## orthorhombic TaMn2B4 in Immm
r²SCAN results
magnetic moment: 0.63 μB per atom

## hexagonal CoNi3(11-20) surface in P-6m2, 4.9 Å film
PBEsol results
magnetic moment: 0.99 μB per atom

## trigonal TaTi2O6(11-20) surface in P-31m, 5.0 Å film
HSE12s results
magnetic moment: 0.11 μB per atom

## tetragonal CaCo2Sb2(100) surface in I4/mmm, 8.5 Å film
HSE06 results
magnetic moment: 0.60 μB per atom

## Cs2Rh2NiS4, (110)-oriented film, about 8 Å thick (on the ordered crystal's own axes), with Se for the outermost S
PBEsol results
magnetic moment: 0.07 μB per atom

## tetragonal U4Ir4TlIn in P4/m
r²SCAN results
magnetic moment: 0.78 μB per atom

## Cu2MoCl6 in R3
HSE06+D3(BJ) results
magnetic moment: 0.22 μB per atom

## tetragonal Cr2As in P4/nmm
r²SCAN results
magnetic moment: 1.84 μB per atom

## rhombohedral Co2PtNi2(10-11) surface in R-3m, 8.9 Å film
r²SCAN results
magnetic moment: 1.16 μB per atom

## Ba2LaRhO6 in Fm-3m
BLYP results
magnetic moment: 0.20 μB per atom

## CrTi2Te4, (110) film, about 7 Å thick (on the ordered crystal's own axes)
PBEsol results
magnetic moment: 0.51 μB per atom

## orthorhombic Fe9Al2Ga in Immm
PBEsol results
magnetic moment: 1.45 μB per atom

## beta-Ni2P2O7
BEEF-vdW results
remark: not the ground state
magnetic moment: 0.36 μB per atom

## PrAlO3 in Pm-3m
PBEsol results
magnetic moment: 0.40 μB per atom

## Co5Pt6Ni in Immm, (001) surface, 5.6 Å film
PBEsol results
magnetic moment: 1.11 μB per atom

## orthorhombic Ti2CrCN2(010) surface in Immm, 8.3 Å film
r2SCAN+rVV10 results
magnetic moment: 0.45 μB per atom